First-principles data

Task: estimate the transition-state theory on r2SCAN+rVV10 result for the etch step (*O)3Si(CH3) + HF(g) + H2O(g) → (*O)3SiF + CH4(g) + H2O(g) (HF replacing CH3, with H2O as the proton's relay) on amorphous SiO2 with 4.1 Si-CH3 per nm² (initial bond lengths at one Si site: Si–O 1.62, 1.64, 1.67 Å, Si–C 1.85 Å, cell area 1.45 nm²) (remark: this method missed its lab check on barriers; a lower path may exist; may include the release of crowding strain; one patch of a glass that a learned potential made; one site of one small amorphous model).
Answer: log10 of the rate constant of crossing the barrier in s⁻¹ (from the adsorbed state, 25 °C) -24.7, log10 of the rate constant of crossing the barrier in s⁻¹ (from the adsorbed state, 250 °C) -9.5 and log10 of the rate constant of crossing the barrier in s⁻¹ (from the adsorbed state, 600 °C) -1.4

Q: What does transition-state theory on ωB97M-V//r2SCAN+rVV10 with a CCSD(T) cluster correction give for the reaction SiH2* → Si* + H2(g) (elimination from an adsorbed fragment; the group's H leaves with one of its own H atoms) bridging neighbouring atoms of two dimers in one row (Si and Si) on otherwise H-passivated Si(001)-2×1 surface (periodic surface cell, 2.36 nm²) (remark: not checked against measurements)?
A: The log10 of the rate constant of crossing the barrier in s⁻¹ (400 °C) is -1.8, the log10 of the rate constant of crossing the barrier in s⁻¹ (600 °C) is 1.7, the log10 of the rate constant of crossing the barrier in s⁻¹ (800 °C) is 4.0 and the log10 of the rate constant of crossing the barrier in s⁻¹ (1000 °C) is 5.5.